First-principles data

Compound  Symmetry  Case  Theory  Remark  Result
C  Fd-3m  Pt on C's site, net spin 2 μB at charge 0 and 3 μB at charge -1, in a metastable form at charge 0  HSE06  such values missed their lab check  relaxation energy (charge 0, from the geometry of charge -1) 0.21 eV; Huang Rhys factor (charge 0, from the geometry of charge -1) 5.7; effective phonon energy (charge 0, along the 0/-1 configuration coordinate) 37 meV; relaxation energy (charge -1, from the geometry of charge 0) 0.19 eV; Huang Rhys factor (charge -1, from the geometry of charge 0) 5.5; effective phonon energy (charge -1, along the 0/-1 configuration coordinate) 35 meV
diamond-cubic germanium  -  substitutional Ir (Ir$_\text{Ge}$), neutral charge state, 1 unpaired electron, defect concentration 1 × 10²⁰ cm⁻³, T = 300 K, RTA  HSE06 (partly with r2SCAN force constants) + T-matrix and Boltzmann transport  the same calculation in r2SCAN missed its lab check; leaves out scattering by the defect's spin or reorientation; from a small supercell, whose images affect the defect strongly  phonon frequency (below which 50% of the heat is carried) 0.98 THz; phonon mean free path (below which 50% of the heat is carried) 480 nm